Compound & Symmetry & System & Method & Remark & net spin magnetisation per cell [μ_B] \\
\hline
CsLiMoO4 & F-43m & Pb substituting for Li, 1 in 4 & revPBE & doubtful & 0.958 \\